DFT results

When Bi4 Gd2 Zn1 (space group P-4m2, tetragonal) is calculated with r²SCAN+rVV10, the net magnetic moment μ is 0.00 μB per atom.

We ran hybrid DFT (HSE06) on In1 Lu1 O3 (space group P63cm, hexagonal) and found that its calculated VBM–CBM gap is 3.34 eV.

When half-Heusler LaPtBi is calculated with DFT (PBEsol), the ⟨γ⟩_Wulff is 0.959 J/m^2, the Wulff shape flatness is 1, the particle elongation (Gibbs–Wulff construction) is 1, the Wulff crystal sphericity is 0.94 and the formation energy ΔE_f for a 5 nm crystallite is -0.820 eV atom⁻¹.

We ran r²SCAN+rVV10 on a (130)-oriented Nd3 O1 Zn1 surface (space group Cmcm, orthorhombic) and found that its specific surface energy is 1.10 J/m^2.

When Cs2AgTaTe4 (space group Fddd) is calculated with G0W0 with spin-orbit coupling, the calculated VBM–CBM gap is 2.61 eV.

We ran DFT (r2SCAN) on a (010)-oriented orthorhombic CeVO3 surface and found that its specific surface energy is 1.45 J/m^2.

We ran r²SCAN+rVV10 on Li2Pd2H (space group P4/mmm) and found that its mean atomic volume is 11.3 Å3/atom.

When Ba3 Bi4 O12 (space group Im-3m, cubic) is calculated with DFT (r2SCAN), the volumetric mass density is 7.63 g/cc, the signed distance to the hull of all other phases (positive above) is 21 meV/atom, the cohesive energy is 4.34 eV atom⁻¹ and the total DOS at the Fermi energy is 0.08 per eV per atom.

When Bi1 Th1 (space group Fm-3m, cubic) is calculated with r²SCAN+rVV10, the net magnetic moment μ is 0.00 μB per atom.

When Li3 Ni4 Si2 (space group P-3m1, trigonal) is calculated with DFT (r2SCAN), the ΔH_f is -0.41 eV atom⁻¹.

We ran r²SCAN+rVV10 on I6 Li1 Mn2 (space group C2/m, monoclinic) and found that its maximum atomic magnetic moment μ_max is 4.30 μ_B, its spontaneous magnetization is 0.36 T, its unsigned degree of spin polarisation at E_F is 100 % and its energy of the lowest non-ferromagnetic order relative to the ferromagnetic state is 4 meV per magnetic atom.

We ran DFT (r2SCAN) on N5 U1 Zr4 (space group I4/m, tetragonal) (remark: the magnetic order is undecided) and found that its net magnetic moment μ is 0.00 μB per atom.

We ran DFT (r2SCAN) on the (031) surface of Cu2SnTe3 (space group Imm2) and found that its specific surface energy is 0.31 J/m^2.

When Mn replacing P in La1 P7 (space group P21/c, monoclinic) is calculated with the study of a defect (r²SCAN, along one configuration coordinate), the defect luminescence FWHM at room temperature is 0.24 eV and the defect Huang-Rhys factor S is 7.3.

When a (10-1)-oriented Au8 Ga1 K4 surface (space group C2/m, monoclinic) is calculated with DFT (r2SCAN), the specific surface energy is 0.52 J/m^2.

We ran DFT (r2SCAN) on Fe8 Ru1 Se15 (space group R3, rhombohedral) and found that its volumetric mass density is 7.48 g/cc, its signed distance to the hull of all other phases (positive above) is 243 meV/atom and its cohesive energy is 3.54 eV atom⁻¹.